- AlH3 [R-3c], at 20 GPa: LDA m_e* 0.32 m₀
- ordered Ga₀.₅Al₀.₅P [P3m1]: r2SCAN+SOC m_e* 0.33 m₀
- β-TeO2 [Pbca], at 4 GPa: rev-vdW-DF2 m_e* 0.58 m₀
- ZnAl₄As₄S [R3m], -2.4% biaxial strain in the (0001) plane: LDA m_e* 0.33 m₀
- C2H6Br5SeTa [Cmc21], +1.6% biaxial strain in the (100) plane: optB88-vdW (remark: doubtful) m_e* 4.08 m₀
- Sr2ZrHfO6 [P21/c]: r2SCAN m_e* 0.68 m₀
- Cs2InSb [P21/m]: AM05 (remark: doubtful) m_e* 0.60 m₀
- RbIn₂TlSe₄ [P6̄m2]: PBEsol m_e* 0.28 m₀
- Hg₂Zn₅Se₇ [I4̄m2]: HSE06 m_e* 0.10 m₀
- RuO4 [C2/c], +1% biaxial strain in the (001) plane: LDA m_e* 2.32 m₀
- NiAs-type BaO, at 8 GPa: r2SCAN m_e* 0.51 m₀ [lab value: BaO (phase not stated) at ambient pressure: electron mass 0.86 m_e (500 to 700 K, polaron, Hall mobility)]
- Sn₂MgO₃ [Pmn2₁]: r2SCAN m_e* 0.46 m₀